r2SCAN run on InGaZnO4 (amorphous, quench rate = 270 K/ps), Zn atom (bonded to 5 O; 3.84 Å from the defect) at an O vacancy holding one H (charge -1; as H on metal; the missing O was bonded to 2 In and 2 Zn; nearest metals Zn at 1.7 Å, Zn at 1.9 Å, In at 2.7 Å, In at 2.7 Å and Ga at 3.2 Å) (remark: not checked against measurements; a learned potential made the glass; metals trap two of the electrons, and in HSE06 such forms are almost never as stable as charge +1; includes a lasting rearrangement of the glass; without the cell's charged background, about 0.2 eV higher per unit of positive charge; with the core hole its sign may differ) finished: initial-state Zn 1s binding-energy shift (relative to its element's mean in the defect-free film) = 0.19 eV, initial-state Zn 1s binding-energy shift (relative to the same atom without the defect) = 0.00 eV